Compound, Case, Theory, Remark, Result
gas-phase dissociative ionization e⁻ + MoCpCl(CO) → MoCpCl + CO⁺ + 2 e⁻, -, B2GP-PLYP-D3(BJ)//ωB97X-D3(BJ), not checked against measurements, thermochemical threshold energy at 0 K 15.48 eV
ligand-exchange pathway from Al(C2H5)3 + AlH3 to AlH(C2H5)2 + AlH2(C2H5) in the gas phase, -, transition-state theory with Eckart tunneling on PW6B95-D3(BJ)//ωB97X-D3(BJ), "not checked against measurements; in ωB97M-V at 300 °C it's limited by collisions, so only an upper bound; overstated, as the saddle lies below the reactants; the pair may be trapped as a complex", "log10 of the rate constant in cm³ molecule⁻¹ s⁻¹ (100 °C, high-pressure limit) -9.4; log10 of the rate constant in cm³ molecule⁻¹ s⁻¹ (200 °C, high-pressure limit) -9.3; log10 of the rate constant in cm³ molecule⁻¹ s⁻¹ (300 °C, high-pressure limit) -9.3; log10 of the rate constant in cm³ molecule⁻¹ s⁻¹ (400 °C, high-pressure limit) -9.3"
wurtzite GaN with Y on 8.33% of the cation sites, "(0001) film at -3% biaxial strain, one quasi-random Ga44Y4N48 cell, single domain", r2SCAN+rVV10, not checked against measurements, "piezoelectric constant e33 0.60 C/m²; piezoelectric constant e31 -0.73 C/m²; piezoelectric constant e15 -0.53 C/m²; piezoelectric constant e31,f of a clamped film -0.93 C/m²"
α-cristobalite SiO2 (101) with silanol number αOH = 4.9 nm⁻² (single silanols), "C atom (in C4H9AlO; bonded to 3 H and C; one of 2 alike) of the adsorbed product of the step O-AlMe(OiPr)* + H → O-AlMe(OCMe2)* + H2 (earlier: AlMe2(OiPr) monomer binds at O-H and loses Me as CH4), coverage 0.61 × 10¹⁴ cm⁻²", HSE06 ΔSCF on r2SCAN+rVV10 geometries, not checked against measurements; the product may have lower forms, core-level C 1s binding-energy shift (relative to C bonded to 3 H and C in gaseous AlMe2(OiPr)) -0.32 eV
polar orthorhombic (Pca21) ZrO2 with Zn on 3.12% of the cation sites and compensating vacancies on 1.56% of the O sites, "stress-free, one quasi-random Zr31ZnO63 cell, uniform polarization reversal through the tetragonal structure", HSE06 on r2SCAN+rVV10 geometries, not checked against measurements, switching barrier 28.5 meV per formula unit
Ge vacancy near the pseudomorphic Si0.75Ge0.25/Si(001) interface, "d = 2.1 Å from interface 1 into Si0.75Ge0.25, NN: 4 Si", HSE06, one site in one model; one charge is only metastable; a nearby site is lower; a lower state of another sort isn't counted; this method missed its lab check, vertical level above valence band of Si0.75Ge0.25 (charge +2 to +1) -0.06 eV; relaxation energy after the vertical transition (charge +2 to +1) 0.13 eV; mass-weighted displacement ΔQ between the charge states (+2/+1) 3.6 amu^½ Å
the reaction Al(CH3)2* + MoCl4* → Al(CH3)2Cl* + MoCl3* on Mo(111), -, RPBE//rev-vdW-DF2, this method puts whole depositions too far uphill, reaction energy (each species adsorbed separately) -2.23 eV
gas-phase reaction RuBr4 → RuBr3 + Br, -, CCSD(T)//PBE0-D3(BJ), not checked against measurements; the program warned about an electronic state, bond dissociation enthalpy at 298 K 212.9 kJ/mol